Simulation summary

compound	space group	functional	result
tetragonal InMn8	I4/mmm	MACE-MPA-0 (machine-learned potential)	polycrystalline shear modulus in the Voigt-Reuss-Hill approximation 64.47 GPa; Hill Young's modulus EH 168.4 GPa; stiffness matrix element C11 249.9 GPa; stiffness matrix element C12 76.46 GPa; stiffness matrix element C13 110.1 GPa; stiffness matrix element C33 207.1 GPa
monoclinic Sn5CdSe6	C2/m	PET-OMat-S (machine-learned potential)	polycrystalline shear modulus in the Voigt-Reuss-Hill approximation 18.82 GPa; Hill Young's modulus EH 49.87 GPa; ν_VRH 0.325; longitudinal sound speed in the polycrystalline material 3.479 km s⁻¹; transverse wave speed cT in a polycrystalline solid 1.773 km s⁻¹; Debye temperature derived from elastic moduli 196.5 K
tetragonal La5As4S	I4/mmm	PET-OMat-S (machine-learned potential)	polycrystalline shear modulus in the Voigt-Reuss-Hill approximation 37.69 GPa; Hill Young's modulus EH 95.21 GPa; stiffness matrix element C11 114.5 GPa; stiffness matrix element C12 62.79 GPa; stiffness matrix element C13 22.92 GPa; stiffness matrix element C33 156.4 GPa
tetragonal InPt2Pr2	P4/mbm	PET-OMat-S (machine-learned potential)	polycrystalline shear modulus in the Voigt-Reuss-Hill approximation 28.64 GPa; Hill Young's modulus EH 77.28 GPa; stiffness matrix element C11 107.3 GPa; stiffness matrix element C12 77.25 GPa; stiffness matrix element C13 68.97 GPa; stiffness matrix element C33 123.2 GPa
LaScO3	P21/m	SevenNet-l3i5+D3(BJ) (machine-learned potential)	polycrystalline shear modulus in the Voigt-Reuss-Hill approximation 42.92 GPa; Hill Young's modulus EH 111.3 GPa; ν_VRH 0.296; longitudinal sound speed in the polycrystalline material 5.500 km s⁻¹; transverse wave speed cT in a polycrystalline solid 2.959 km s⁻¹; Debye temperature derived from elastic moduli 392.7 K
triclinic ZrHf5Se8	P1	PET-MAD-S 1.6 (machine-learned potential)	polycrystalline shear modulus in the Voigt-Reuss-Hill approximation 44.37 GPa; Hill Young's modulus EH 113.6 GPa; maximum zone-centre phonon frequency ω_max of the modelled cell 241.0 cm-1; excess enthalpy over a mechanical mixture of C2/m Zr3Se4 and C2/m Hf3Se4 -2.456 meV atom⁻¹; ν_VRH 0.280; longitudinal sound speed in the polycrystalline material 4.088 km s⁻¹
monoclinic Ni4CuAg4	C2/m	PET-OMat-S (machine-learned potential)	polycrystalline shear modulus in the Voigt-Reuss-Hill approximation 35.12 GPa; Hill Young's modulus EH 96.24 GPa; maximum zone-centre phonon frequency ω_max of the modelled cell 263.6 cm-1; excess enthalpy over a mechanical mixture of C2/m Ag4Cu5 and C2/m Ag4Ni5 13.03 meV atom⁻¹; ν_VRH 0.370; longitudinal sound speed in the polycrystalline material 4.200 km s⁻¹
Cr2SnSi3	C2	PET-OMat-S (machine-learned potential)	polycrystalline shear modulus in the Voigt-Reuss-Hill approximation 72.44 GPa; Hill Young's modulus EH 188.7 GPa; maximum zone-centre phonon frequency ω_max of the modelled cell 418.3 cm-1; ν_VRH 0.302; longitudinal sound speed in the polycrystalline material 6.431 km s⁻¹; transverse wave speed cT in a polycrystalline solid 3.422 km s⁻¹